Calculated properties

Calculations on Co4 Mo1 Nb5 (P4/mmm, No. 123) with SOGGA yield a D(E) averaged from about 0.2 eV below to about 0.2 eV above EF of 1.180 states/eV per atom.
Calculations on hafnium germanate (Cmmm, No. 65) with DFT-PBEsol yield a compression modulus of 228 GPa. When HfGeO4 (I41/a) is measured, the bulk modulus is 242 GPa.